crystal  space group  system  functional  remark  result
PtSSe  -  nanosheet, two layers, parallel, S over Pt  r²SCAN  doubtful  conduction band minimum below the vacuum level 4.2 eV
MoTe2  -  nanosheet, two layers, turned 180°, Te over a hollow  r2SCAN+rVV10  -  IP 5.0 eV
CdMgO2  No. 115  -  SevenNet-0 (machine-learned potential)  -  c44 45.16 GPa; maximum phonon frequency at Γ (simulation cell) 468.6 cm⁻¹; νH 0.366; longitudinal wave speed cL in a polycrystal 5.436 km/s; polycrystalline transverse sound velocity 2.497 km/s; Debye temperature from elastic constants 343.2 K
N3NbTiZr  No. 156  -  r²SCAN  -  ΔEf -1.6 eV per atom